formula & method & remark & minimum Mo distance at the step's foot [Å] & net Bader charge at the bottom of the step [e] & absolute Hirshfeld spin magnetic moment at the base of the step [Bohr magnetons] \\
\hline
isolated Nb adatom at a close-packed step edge of Mo(110) & r2SCAN+rVV10 & the slab's magnetism may be an artefact & 2.48 & 0.36 & 0.01 \\